First-principles data

Q: What does GGA-PBEsol give for Mg6Si2NF (space group Fm-3m)?
A: The longitudinal wave speed cL in a polycrystal is 7.339 km/s, the transverse elastic wave velocity in the polycrystal is 4.345 km/s and the Debye temperature from elastic constants is 574.3 K.

Q: What does GGA-PBEsol give for TiTcPtAl (space group F-43m)?
A: The longitudinal wave speed cL in a polycrystal is 5.962 km/s, the transverse elastic wave velocity in the polycrystal is 3.320 km/s and the Debye temperature from elastic constants is 454.8 K.

Q: What does GGA-PBEsol give for Fe2PtB2 (space group P4/mbm)?
A: The longitudinal wave speed cL in a polycrystal is 5.849 km/s, the transverse elastic wave velocity in the polycrystal is 2.915 km/s and the Debye temperature from elastic constants is 459.2 K.

Task: estimate the PET-OMat-S (machine-learned potential) result for Ba2CdSeO6 (space group Fm-3m).
Answer: longitudinal wave speed cL in a polycrystal 5.328 km/s, transverse elastic wave velocity in the polycrystal 2.933 km/s and Debye temperature from elastic constants 401.1 K

Q: What does AM05 give for K2ZrPoO6 (space group Fm-3m)?
A: The longitudinal wave speed cL in a polycrystal is 6.569 km/s, the transverse elastic wave velocity in the polycrystal is 4.089 km/s and the Debye temperature from elastic constants is 552.3 K.

Task: estimate the CHGNet 0.3.0 (machine-learned potential) result for fcc Ni.
Answer: longitudinal wave speed cL in a polycrystal 5.826 km/s, transverse elastic wave velocity in the polycrystal 2.753 km/s and Debye temperature from elastic constants 417.9 K
As measured, it has a longitudinal speed of sound of 5.83 km/s, a transverse speed of sound of 3078 m/s (polycrystal, hard) and a Debye temperature of 375 K (fcc).

Q: What does HSE give for NbC (space group F-43m)?
A: The longitudinal wave speed cL in a polycrystal is 7.318 km/s, the transverse elastic wave velocity in the polycrystal is 3.630 km/s and the Debye temperature from elastic constants is 504.8 K.
In experiments on NbC (NaCl type, Fm-3m), the Debye temperature is 740 K (from elastic constants).

Q: What does SevenNet-l3i5 (machine-learned potential) give for Y4NO3 (space group Pm-3m)?
A: The longitudinal wave speed cL in a polycrystal is 6.850 km/s, the transverse elastic wave velocity in the polycrystal is 3.534 km/s and the Debye temperature from elastic constants is 485.6 K.